* MgY3N (Pmmm): DFT-r2SCAN free-carrier plasma energy without interband screening 2.78 eV, lowest principal unscreened plasma frequency 1.49 eV, energy of the lowest plasmon mode 3.16 eV, transparency window width above the plasmon energy 0.00 eV, negative of the ratio of the real to the imaginary part of the permittivity at 633 nm 0.06, absorptance averaged over the solar spectrum in the opaque limit 47 %